Computed values

| Compound | Symmetry | Theory | Remark | Result |
|---|---|---|---|---|
| PbB2GeO6 | R-3 | SevenNet-0 (machine-learned potential) | - | V/N 11.4 A^3/atom |
| Ag6NAs | P-6m2 | PET-OMat-S (machine-learned potential) | - | ΔH_f 0.53 eV/atom |
| Al2YLaO6 | P4/mmm | r2SCAN | - | calculated min. direct gap 4.084 eV |
| MoHfN2 | P-3m1 | PBEsol | doubtful: it includes the strain energy of another functional's geometry | ΔH_f -1.04 eV/atom |